Simulation summary

## wurtzite Al0.83Sc0.17N with Lu on 2.08% of the cation sites, stress-free, one quasi-random Al39Sc8LuN48 cell, uniform polarization reversal through the layered hexagonal structure
LDA results
remark: the same calculation in r2SCAN+rVV10 missed its lab check; real films switch at far lower fields
Ec,int from the path's maximum slope, forward direction: 16.7 MV/cm
Ec,int from the path's maximum slope, backward direction: 16.8 MV/cm